At the r2SCAN level, a (332)-oriented surface of tetragonal Cr2B (ISPIN = 1) shows a γ_surf of 3.84 J m-2.